compound & space group & functional & remark & result \\
\hline
Ag$_{4}$AuZn$_{2}$ & Pbam & r2SCAN & - & EFG V$_{zz}$ (Zn) 1.86 ×10²¹ V/m²; electric field gradient asymmetry η at the zinc nucleus 0.50; magnitude of C$_{Q}$(Zn) 5.49 MHz; highest pure quadrupole resonance frequency of zinc 1.58 MHz \\
YAuS$_{2}$ & C2/c & r2SCAN+rVV10 & - & effective mass of electrons at an angle of 3° to [101] 0.21 m₀; electron effective mass m$_{e}$* along the b direction 0.51 m₀; m$_{e}$* (21° from [001]) 0.68 m₀ \\
Sr$_{2}$BiSnO$_{6}$ & P2$_{1}$/c & r2SCAN & - & crystallographic density D$_{x}$ 6.88 g/cm^3 \\
Ca3Ni4Si4 & Immm & r2SCAN & - & 3d-projected local density of states at the Fermi level per eV per calcium atom 0.27; 3d-projected local density of states at the Fermi level per eV per nickel atom 0.49; 3p-projected local density of states at the Fermi level per eV per silicon atom 0.42 \\
Zn4SeS3 & P-43m & r2SCAN & - & EFG V$_{zz}$ (Zn) 0.40 ×10²¹ V/m²; electric field gradient asymmetry η at the zinc nucleus 0.00; magnitude of C$_{Q}$(Zn) 1.19 MHz; highest pure quadrupole resonance frequency of zinc 0.358 MHz; EFG V$_{zz}$ (Se) 0.00 ×10²¹ V/m²; EFG V$_{zz}$ (S) 1.50 ×10²¹ V/m² \\
C$_{22}$H$_{19}$CuN$_{3}$O$_{5}$S & P1 & r2SCAN+rVV10 & - & occupation n_2p per C atom 2.7; VBM-referenced center of mass of the occupied C 2p partial DOS -5.34 eV; occupation n_2p per O atom 4.8; VBM-referenced center of mass of the occupied O 2p partial DOS -3.68 eV; occupation n_3p per S atom 1.5; VBM-referenced center of mass of the occupied S 3p partial DOS -7.05 eV \\
TlCeCdBr6 & P-31c & r2SCAN+U & - & occupation n_6s per Tl atom 2.0; VBM-referenced center of mass of the occupied Tl 6s partial DOS -4.01 eV; occupation n_6p per Tl atom 0.7; occupation n_5d per Ce atom 1.6; occupation n_4f per Ce atom 1.2; VBM-referenced center of mass of the occupied Ce 4f partial DOS -0.12 eV \\
C$_{2}$H$_{8}$NO$_{5}$P & P2$_{1}$/c & r2SCAN+rVV10 & - & occupation n_2p per C atom 2.5; VBM-referenced center of mass of the occupied C 2p partial DOS -4.46 eV; occupation n_1s per H atom 0.5; VBM-referenced center of mass of the occupied H 1s partial DOS -6.19 eV; occupation n_3p per P atom 1.3; VBM-referenced center of mass of the occupied P 3p partial DOS -4.84 eV \\
La$_{2}$YPd$_{4}$Sn$_{3}$ & P-4m2 & r2SCAN & - & unscreened Drude ħω_p 3.09 eV; minimum unscreened ħω_p over polarizations 2.03 eV; ħω of the lowest plasmon 12.42 eV; −ε$_{1}$/ε$_{2}$ at 633 nm 0.16; solar absorptivity of the opaque material 47 %; luminous transmittance of a 10 nm thick film 37 % \\
Bi$_{3}$FeO$_{6}$ & Cmc2$_{1}$ & r2SCAN+U & - & conduction-band effective mass 1.80 m₀ \\
FeNbSe$_{3}$ & P2$_{1}$/m & r2SCAN+rVV10 & - & largest spin magnetic moment in an atom-centered sphere 2.81 μ_B \\
TiPd$_{3}$Au$_{2}$ & Cmmm & r2SCAN & - & shear elastic modulus 63.7 GPa; modulus of elasticity 171 GPa; Poisson's ratio σ 0.34; crystallographic density D$_{x}$ 13.4 g/cm^3; modulus of hydrostatic compression 177 GPa; universal anisotropy index A^U 0.55 \\
SrLaCuTe3 & Pnma & r2SCAN+rVV10 & - & Bader volume averaged over Sr sites 20.8 Å3; Bader volume averaged over La sites 22.8 Å3; Bader volume averaged over Cu sites 16.9 Å3; Bader volume averaged over Te sites 43.0 Å3 \\
Mg$_{3}$Fe$_{2}$O$_{7}$ & Cmc2$_{1}$ & r2SCAN+U & - & separation of the two highest valence bands in the VBM spin channel 0.28 eV \\
Ca$_{2}$TaPt$_{3}$Si$_{4}$ & P-4m2 & r2SCAN & - & bulk modulus B$_{0}$ 135 GPa \\
RbLuMnS3 & Cmcm & r2SCAN+rVV10 & - & largest spin magnetic moment in an atom-centered sphere 3.96 μ_B \\
Cl$_{3}$F & Cmc2$_{1}$ & HSE06 & - & calculated band gap E$_{g}$ 3.8 eV \\
La$_{5}$Ge$_{2}$C$_{2}$ & Pbam & r2SCAN & metallic, and in good metals electrons carry most of the heat & bulk-to-shear modulus ratio 1.94; longitudinal sound velocity 3.98 km s⁻¹; S-wave velocity V$_{S}$ 2.20 km s⁻¹; average acoustic velocity 2.45 km s⁻¹; Debye characteristic temperature 247 K; minimum lattice contribution to the thermal conductivity 0.53 W m⁻¹ K⁻¹ \\
Ba$_{2}$ZnAsP & Pmmn & r2SCAN+rVV10 & - & formation enthalpy -1.1 eV atom⁻¹ \\
niobium pentachloride (NbCl$_{5}$) & P2$_{1}$/c & r2SCAN+rVV10 & - & elastic constant C$_{44}$ 10.9 GPa; elastic constant C$_{55}$ 8.5 GPa; elastic constant C$_{66}$ 10.3 GPa; elastic constant C$_{15}$ 3.3 GPa; elastic constant C$_{25}$ 0.7 GPa; elastic constant C$_{35}$ -2.3 GPa \\
Na3Ga(SO4)3 & R-3 & r2SCAN shifted to the HSE06 gap & - & energy at which direct absorption first reaches 1 per micrometre 7.47 eV; calculated absorption onset relative to the band gap 0.51 eV; energy at which direct absorption first reaches 10 per micrometre 7.94 eV; coefficient of direct absorption for 589 nm light 0.00 per μm; photovoltaic efficiency limit of a 0.5 μm film from direct optical transitions 0.0 % \\
MgGaSn & P-1 & r2SCAN & - & occupation n_5p per Sn atom 2.8; tin 5p band centre (filled states only, Fermi level at zero) -3.10 eV \\
Cs$_{2}$RbPuO$_{5}$ & Immm & r2SCAN & - & separation of the two highest valence bands in the VBM spin channel 0.06 eV \\
Sc$_{2}$SnAs & Cmcm & r2SCAN & - & ε$_{2}$^inter(3 eV) 15; ε$_{2}$^inter(5 eV) 9.1 \\